Simulation summary

Formula; Symmetry; Case; Functional; Calculated band gap [eV]
ordered Si0.75Ge0.25O2; P4/mmm, #123; -; r²SCAN; 1.90
RbAgO; I4/mmm, #139; -0.5% biaxial strain in the (100) plane; PBE0@PBE; 3.71
MnFeCo3Ni3; P-4m2, #115; -; DFT-LDA; 0.00
PbBi2ZrO6; R3, #146; R3 order with 40% unlike pairs; HSE; 3.17